DFT results

Task: estimate the r2SCAN meta-GGA result for Co_Cr in InAu₆Cr (P4/mmm) (1 in 4) (remark: not the ground state; doubtful).
Answer: substitution energy E_sub 0.72 eV

Q: What does r2SCAN meta-GGA give for Ta_Ti in Al₇Ti (P2/m) (1 in 4)?
A: The substitution energy E_sub is 0.40 eV.

Task: estimate the r2SCAN+SOC result for Si_Ga in GaAuSc (P6̄m2) (1 in 12) (remark: doubtful: it includes the strain energy of another functional's geometry).
Answer: substitution energy E_sub 0.04 eV

Q: What does MACE-MPA-0 (machine-learned potential) give for Pb_Si (site 1 of 2) in Ti₂SiMoC₄ (P3m1) (1 in 6)?
A: The substitution energy E_sub is 2.54 eV.

Q: What does MACE-MPA-0+D3(BJ) (machine-learned potential) give for In substituting for Sn (site 2 of 3) in HfSn3S8 (Pm) (1 in 6)?
A: The substitution energy E_sub is 0.47 eV.

Q: What does HSE06 hybrid DFT give for Cd substituting for Mg in MgLa2N2 (I4/mmm) (1 in 5)?
A: The substitution energy E_sub is 0.31 eV.

Q: What does GGA-PBEsol give for S substituting for Cl in K2MnCl6 (Fm-3m) (1 in 24)?
A: The substitution energy E_sub is 2.39 eV.

Task: estimate the GGA-PBEsol result for Pb_Al (site 2 of 4) in Al₄Ga₂AsSb₅ (P3m1) (1 in 16).
Answer: substitution energy E_sub 1.23 eV

Task: estimate the HSE06 hybrid DFT result for Ru substituting for In in YInO3 (P63cm) (1 in 6).
Answer: substitution energy E_sub 2.73 eV

Q: What does r2SCAN meta-GGA give for Sb_Sn (next to 6 S) in PtSn₃S₇Se (Cm) (1 in 6)?
A: The substitution energy E_sub is 1.27 eV.

Task: estimate the GGA-PBEsol result for Ga_Hg in HgCu₂SiSe₂Te₂ (Fmm2) (1 in 4).
Answer: substitution energy E_sub 0.09 eV

Task: estimate the PET-MAD-S 1.6 (machine-learned potential) result for Zr_In in φ-In₂Ag (I4/mcm) (1 in 16).
Answer: substitution energy E_sub -0.30 eV